niobium disilicide (P6_222), Cu_{i} by optB86b-vdW on r2SCAN geometries (remark: not checked against measurements) -> solution energy (against bulk Cu) 2.13 eV
zirconium nitride (Fm-3m), Rh_{N}, rich limits from the elemental reference phases or the onset of spontaneous vacancy formation, neglecting secondary compound phases by PBEsol on r2SCAN geometries (remark: not checked against measurements) -> solution energy (Zr-rich, Rh from bulk Rh) 2.61 eV, solution energy (N-rich, Rh from bulk Rh) 5.59 eV
TaN (P-62m), interstitial I, most stable site, I taken from I2 gas by PBEsol on rescaled r2SCAN geometries (remark: not checked against measurements; the small cell strains the interstitial, raising its energy) -> solution energy (without zero-point energy) 11.95 eV, solution energy (with zero-point energy from r2SCAN) 11.99 eV
iridium monosilicide (Pnma), Ti_{Si}, rich limits from the elemental reference phases or the onset of spontaneous vacancy formation, neglecting secondary compound phases by RPBE on r2SCAN geometries (remark: not checked against measurements) -> solution energy (Ir-rich, Ti from bulk Ti) -0.90 eV, solution energy (Si-rich, Ti from bulk Ti) 0.43 eV
nickel disilicide (Fm-3m), N_{i}, most favorable position, N surrounded by 2 Si and 1 Ni atoms, supplied by NH3 decomposition with H2 evolution by RPBE on rescaled r2SCAN geometries (remark: not checked against measurements) -> solution energy (without zero-point energy) 2.63 eV, solution energy (with zero-point energy from r2SCAN) 2.24 eV
ruthenium aluminide (Pm-3m), Rh_{Ru}, rich limits from the elemental reference phases or the onset of spontaneous vacancy formation, neglecting secondary compound phases by PBEsol on r2SCAN geometries (remark: not checked against measurements) -> solution energy (Ru-rich, Rh from bulk Rh) -1.05 eV, solution energy (Al-rich, Rh from bulk Rh) -2.30 eV
niobium nitride (P-6m2), one C atom captured by the Nb monovacancy, C neighboring 1 N, matrix N moved off the regular sites, counting the energy to form the vacancy, diamond as C source, removed Nb sent to its elemental reservoir by r2SCAN+rVV10 on rescaled r2SCAN geometries (remark: not checked against measurements) -> solution energy (without zero-point energy) 6.88 eV
diniobium nitride (P-31m), one Cl atom captured by the N monovacancy, lowest-energy N site, Cl coordinated by 6 Nb, vacancy formation energy included, Cl referenced to Cl2 gas and N to the pure element by r2SCAN+rVV10 on rescaled r2SCAN geometries (remark: not checked against measurements) -> solution energy (without zero-point energy) 5.05 eV, solution energy (with zero-point energy from r2SCAN) 5.10 eV
rhodium aluminide (Pm-3m), Zr_{Al} by optB86b-vdW on r2SCAN geometries (remark: not checked against measurements) -> solution energy (against bulk Zr and bulk Al) 0.91 eV
ditungsten carbide (P-31m), one O atom captured by the W monovacancy, O coordinated by 3 W and 1 C, vacancy formation energy included, O referenced to O2 gas and removed W to elemental W by DFT (r2SCAN) (remark: not checked against measurements) -> solution energy (without zero-point energy) -0.46 eV, solution energy (with zero-point energy) -0.42 eV
vanadium aluminum carbide (P6_3/mmc), Cr_{V} by PBEsol on r2SCAN geometries (remark: not checked against measurements) -> solution energy (against bulk Cr and bulk V) 0.72 eV
platinum dialuminide (Fm-3m), Au_{Pt} by DFT (r2SCAN) (remark: not checked against measurements) -> solution energy (against bulk Au and bulk Pt) 1.37 eV